Computed values

## a-InGaZnO₄ obtained at a quenching rate of 270 K ps⁻¹, Zn atom (neighbours O at 1.97, 1.99 and 2.07 Å; H at 1.63 Å; nearest metal Zn at 2.91 Å; 1.63 Å from the defect) at an O vacancy holding two H (charge +2; as one H on metal and a hydroxyl; the missing O was bonded to 2 In and 2 Zn; nearest metals Zn at 1.7 Å, Zn at 1.9 Å, In at 2.9 Å, In at 3.4 Å and Ga at 3.5 Å)
LAK ΔSCF on r2SCAN geometries results
remark: not checked against measurements; a learned potential made the glass; includes a lasting rearrangement of the glass; without the cell's charged background, about 0.2 eV higher per unit of positive charge
core-level Zn 2p binding-energy shift (relative to its element's mean in the defect-free film): 0.30 eV